According to r2SCAN on r2SCAN+rVV10 geometries, a surface Ti atom (bonded to 3 N, and to 2 F of the adsorbate; 1.0 Å above the adsorbate-free surface's top heavy atom) beside reacted ClF3 (split into ClF2 (on Ti) and F (on Ti)) on TiN(111) with a full NH adlayer extending the nitrogen sublattice (areal coverage of 1.08 per square nanometer) (remark: an idealized termination; other products may be lower) has a Bader charge of Ti (ground state) of 2.22 e and a Bader charge of Ti (with the core hole, counting its charge) of 1.89 e.
At the r2SCAN on r2SCAN+rVV10 geometries level, a surface Ti atom (bonded to 4 O, and to 2 F of the adsorbate; 1.2 Å below the adsorbate-free surface's top heavy atom; Ti-O 1.82 to 2.00 Å, Ti-adsorbate F 1.87 to 2.13 Å) beside reacted MoF6 (split into F4MoO (with O from the slab, on O and Ti) and 2 × F (on Ti)) on pristine rutile TiO₂(110) (areal coverage of 0.87 per square nanometer) (remark: other products may be lower) shows a Bader charge of Ti (ground state) of 2.36 e.